DFT results

At the r²SCAN+rVV10 level, orthorhombic cesium calcium chloride [Cmcm, No. 63] shows a density of 3.07 g/cm^3 and an E_coh of 4.03 eV/atom. Experimentally, CsCaCl3 (Pm-3m) has a density of 2.9 g/cm³. According to r2SCAN, orthorhombic AlVB3 [Cmcm, No. 63] has a heat of formation of -0.35 eV/atom.